Formula, Space group, Theory, Result
tetragonal Mg₈ZnIn₅, I4̄, r2SCAN, nearest-neighbour bond length d(Mg–Zn) 2.69 Å; nearest-neighbour bond length d(Mg–In) 2.90 Å
rhombohedral ordered Sr₂NI₀.₅Cl₀.₅, R3̄m, r2SCAN+rVV10, nearest-neighbour bond length d(Sr–N) 2.63 Å; nearest-neighbour bond length d(Sr–Cl) 3.12 Å; nearest-neighbour bond length d(Sr–I) 3.42 Å
Li4RhGeO6, C2, r2SCAN, nearest-neighbour bond length d(Ge–O) 1.89 Å; nearest-neighbour bond length d(Rh–O) 1.95 Å; nearest-neighbour bond length d(Li–O) 2.04 Å
K3TmY2S6, C2/m, r2SCAN+rVV10, nearest-neighbour bond length d(Tm–S) 2.72 Å; nearest-neighbour bond length d(Y–S) 2.75 Å; nearest-neighbour bond length d(K–S) 3.15 Å